Q: What does vdW-DF-cx give for Ta$_3$VS$_{10}$ in P4mm, tetragonal?
A: The net moment is 0.1 μB per atom.